[ωB97M-V//ωB97X-D3(BJ)] the gas-phase dissociative electron attachment e⁻ + OsOCl3 → OsOCl2⁻ + Cl (remark: not checked against measurements): thermochemical threshold at 0 K = 0.05 eV
[HSE06-D3(BJ)//r2SCAN+rVV10] a-Si3N4 surface bearing 4.3 NH2 groups and 4.3 NH groups per nm², reaction [CHO2]* + MoO2Cl2 → Cl* + [CHO2]MoO2Cl at a full inhibitor layer of HCOOH (bound by HCOOH + NH2* → CHO2* + NH3; 4.3 per nm²), 1.16 nm² supercell (remark: not checked against measurements; from a constrained structure, not a true saddle; its edge-sharing tetrahedra may be unusually reactive; one patch of a glass that a learned potential made; the slab has a lower form): transition-state energy relative to the separated reactants = -0.51 eV, barrier height measured from the adsorbed state = 0.58 eV
[r2SCAN on r2SCAN+rVV10 geometries] hydroxylated monoclinic HfO2(-111) surface (2.3 terminal OH/nm², 2.3 bridging OH/nm²), surface O atom (bonded to 2 Hf, and to Hf of the adsorbate; 0.6 Å below the adsorbate-free surface's top heavy atom) beside the adsorbed product of the step O-H* + O-HfCl3* → (O)2HfCl2* + HCl (earlier: HfCl4 binds at O-H and loses Cl as HCl), adsorbed at an areal density of 0.76/nm² (remark: the product may have lower forms): Bader charge on O in the ground state = -1.27 e, Bader charge on core-ionised O, counting the hole's positive charge = -0.77 e
[DFT (LDA)] B-doped wurtzite AlN with B on 16.7% of cation sites, (0001) thin film under +3% biaxial strain, one quasirandom Al40B8N48 supercell (remark: not checked against measurements): open-circuit LA velocity along c, vL^D = 10.58 km s⁻¹